Hg2BiCl (space group R3m) | PBEsol | density of states within about 0.2 eV of the Fermi energy 0.205 states/eV per atom | mean magnitude of the group velocity on the Fermi surface 3.489 10⁵ m/s